At the hybrid DFT (HSE06) level, a Zn dopant on a Li site (Zn_Li) (site 1 of 2) in BeLi2SiSe4 (I-4, tetragonal) (with 25% zinc) shows a calculated maximum gap around the Fermi energy of 3.233 eV and a calculated electronic gap between occupied and empty levels of 0.000 eV.